Computed values

Calculations on trigonal TiZr2Pb3O9 [P3m1] with DFT-r2SCAN yield an E(VB) − E(VB−1) of 0.42 eV.